Simulation summary

When an O atom (bonded to 2 In and 1 Zn; 3.60 Å from the defect) at an O vacancy holding one H (charge +1; as H on metal; the missing O was bonded to 3 In and 1 Ga; nearest metals Ga at 1.9 Å, In at 2.2 Å, In at 2.4 Å, In at 2.6 Å and Ga at 3.6 Å) in a-InGaZnO4 is calculated with HSE06 on r2SCAN geometries (remark: such values missed their lab check; a learned potential made the glass), the electric quadrupole coupling constant C_Q of the O-17 nucleus is 3.97 MHz.